Simulation summary

We ran r2SCAN on Ca2Pd4ZnSi3 [P-4m2] and found that its real part of the relative permittivity at 633 nm is -11 and its ε″(633 nm) is 12.